DFT results

[r²SCAN] monoclinic Mg3GeC2N6 [C2/m, No. 12]: me* = 0.67 m_e
[GGA-PBEsol] trigonal Sr3OS2 [P-3m1, No. 164]: me* = 0.43 m_e
[HSE] tetragonal PrSeF [P4/nmm, No. 129]: me* = 0.38 m_e
[TASK] YAgTeSe [Cmm2]: me* = 0.39 m_e
[HSE] orthorhombic In3PAsSb [C222, No. 21]: me* = 0.03 m_e
[MS1] KN3 [P4/mmm]: me* = 0.74 m_e
[r²SCAN] triclinic CdZnMgO3 [P1, No. 1]: me* = 0.24 m_e
[GGA-PBEsol] monoclinic SnCdSr4P2As2 [Pm, No. 6] (remark: doubtful): me* = 0.73 m_e
[AM05] orthorhombic PdRb2F2Cl2 [Pmm2, No. 25] (remark: doubtful): me* = 1.59 m_e
[r²SCAN] tetragonal Bi2O2ClI [P4mm, No. 99]: me* = 0.38 m_e
[PBEsol+D3(BJ)] SrBeSbH [P3m1]: me* = 0.49 m_e
[DFT-LDA] monoclinic TiSiO4 (titanium orthosilicate) [P2/c, No. 13]: me* = 1.56 m_e
[GGA-PBEsol] triclinic BeMg3P2N6 [P1, No. 1] (remark: doubtful): me* = 0.44 m_e
[GGA-PBEsol] KICl2 [R-3m]: me* = 0.94 m_e
[r²SCAN] orthorhombic PbSn2SiO8 [Cmmm, No. 65]: me* = 0.20 m_e
[GGA-PBEsol] SrCaSn3O8 [Cm]: me* = 0.35 m_e
[OFR2] rhombohedral Al2SrP2 [R-3m, No. 166] (remark: doubtful: the gap is so narrow that the bands may be inverted): me* = 0.36 m_e
[GGA-PBEsol] monoclinic SnBa2GeO6 [P2_1, No. 4]: me* = 0.43 m_e
[r²SCAN] rhombohedral ZnBe3S3Te [R3m, No. 160]: me* = 0.35 m_e
[r²SCAN] trigonal BiBaKI6 [P312, No. 149] (remark: doubtful: two programs disagree under PBEsol): me* = 0.90 m_e
[r2SCAN+rVV10] monoclinic Pt4HfS10 [C2/m, No. 12]: me* = 0.53 m_e
[r²SCAN] triclinic GaAlIn2S4 [P1, No. 1]: me* = 0.33 m_e
[GGA-PBEsol] Sr4BaS5 [I4/mmm]: me* = 0.43 m_e
[TPSS] orthorhombic AlB4N5 [Imm2, No. 44] (remark: doubtful): me* = 0.39 m_e